Computed values

formula  case  method  remark  result
atomic N adsorbed on a free sheet of graphene  surface coverage 0.77 /nm²  r²SCAN+rVV10  -  deformation energy of the surface 1.02 eV; interaction energy between the deformed adsorbate and the deformed surface -1.43 eV; change in nonlocal dispersion energy on adsorption -0.08 eV; change in vibrational zero-point energy (ZPE) due to adsorption 0.10 eV; top harmonic vibrational wavenumber of the adsorbate 1258 cm-1
Cu(111) with adsorbed CF$_4$ and no other surface species or termination layer  molecularly adsorbed at 1.14 per nm²  r²SCAN+rVV10  -  deformation energy of the surface 0.00 eV; deformation energy of the adsorbate 0.00 eV; interaction energy between the deformed adsorbate and the deformed surface -0.21 eV; change in nonlocal dispersion energy on adsorption -0.17 eV; change in vibrational zero-point energy (ZPE) due to adsorption 0.01 eV; top harmonic vibrational wavenumber of the adsorbate 1244 cm-1
HNEt2 adsorbed on bare anatase TiO2(101)  molecularly adsorbed at 0.86 per nm²  r²SCAN+rVV10  -  deformation energy of the surface 0.29 eV; deformation energy of the adsorbate 0.22 eV; interaction energy between the deformed adsorbate and the deformed surface -2.02 eV; change in nonlocal dispersion energy on adsorption -0.42 eV
TiCl4 adsorbed on TiN(111), with a full layer of O in the places of the next N, and H on one O in three  coverage 1.08 per nm², intact  r²SCAN+rVV10  an idealized termination  deformation energy of the surface 0.72 eV; deformation energy of the adsorbate 2.78 eV; interaction energy between the deformed adsorbate and the deformed surface -4.42 eV; change in nonlocal dispersion energy on adsorption -0.55 eV; change in vibrational zero-point energy (ZPE) due to adsorption 0.03 eV; top harmonic vibrational wavenumber of the adsorbate 567 cm-1